Computed values

Crystal; Method; Remark; Result
stepped Ir(211) with one Ir atom at a depth of 0.7 Å replaced by Mg; RPBE on rescaled rev-vdW-DF2 geometries; the same calculation in rev-vdW-DF2 missed its lab check on pure metals; "substitutional energy of Mg at the Ir site (μ_Mg and μ_Ir from the pure solids) -1.44 eV; energy of segregation from the corresponding site 4.6 Å deep to this site (negative if favorable) -0.95 eV"
Ti_Si in WSi₂(112) (tetragonal phase, Si termination, depth 2.5 Å); BEEF-vdW on rescaled rev-vdW-DF2 geometries; the same calculation in rev-vdW-DF2 missed its lab check on pure metals; "substitutional energy of Ti at the Si site (μ_Ti and μ_Si from the pure solids) 0.22 eV; energy of segregation from the corresponding site 4.4 Å deep to this site (negative if favorable) -0.41 eV"